* Ta adatom on Fe(100): RPBE distance to the nearest Fe atom (at the easiest hop's saddle) 2.22 Å, height above the clean surface's outermost atom (at the easiest hop's saddle) 1.10 Å, Bader charge (at the easiest hop's saddle) 0.41 e, magnitude of its Hirshfeld spin moment (at the easiest hop's saddle) 0.94 μB